{"formula": "orthorhombic PbLi₄O₄", "sg": "Cmcm, no. 63", "xc": "r2SCAN, quasi-harmonic to first order", "direction-averaged linear expansion coefficient αL(300 K) computed with the r2SCAN functional [ppm/K]": 14.7, "mode-averaged Grüneisen parameter at 300 K calculated with the r²SCAN functional": 1.05, "constant-volume thermal pressure coefficient at 300 K from the r2SCAN functional [MPa/K]": 2.95, "αa (300 K, r2SCAN) [ppm/K]": 9.4, "αb (300 K, r2SCAN) [ppm/K]": 28.6, "c-axis CTE at 300 K (r2SCAN) [ppm/K]": 6.1}
{"formula": "monoclinic Sn₂Pd₂Sr", "sg": "P2₁/m, no. 11", "xc": "DFT-r2SCAN", "enthalpy of formation [eV per atom]": -0.75}
{"formula": "orthorhombic AuCuS", "sg": "Pbcm, no. 57", "xc": "DFT-r2SCAN", "theoretical density [g/cm3]": 8.03, "formation energy with respect to competing phases [meV/atom]": 58, "cohesive energy (E_coh) [eV per atom]": 3.56}
{"formula": "CaSi2O5", "sg": "Pbam", "xc": "Boltzmann equation in the hybrid HSE06", "off-diagonal share of the phonon thermal conductivity at 300 K calculated with HSE06 [%]": 4.90, "lattice thermal conductivity anisotropy ratio κ_max/κ_min at 300 K (BTE, HSE06)": 1.60, "min. principal κL (300 K, BTE, HSE06) [W/m-K]": 11.96, "average frequency-normalised phonon broadening at 300 K at the HSE06 level [%]": 1.0, "HSE06-BTE ⟨κl⟩ at 300 K [W/m-K]": 15.27}